{"formula": "BaCaMn2O5", "sg": "P4/mmm, tetragonal", "xc": "r²SCAN+U", "mean electron mass [m_e]": 1.10}
{"formula": "Tl2Ca2US6", "sg": "C2/m, monoclinic", "xc": "r²SCAN+rVV10", "energy above hull [meV/atom]": 60, "cohesive energy [eV/atom]": 4.56, "density [g/cm³]": 5.04, "formation energy with spin-orbit coupling [eV/atom]": -1.490}